Q: What does GW (G0W0@r²SCAN) give for a SnPbSTe(010) slab (P2₁/m) (8.6-Å-thick slab)?
A: The calculated band gap is 1.82 eV.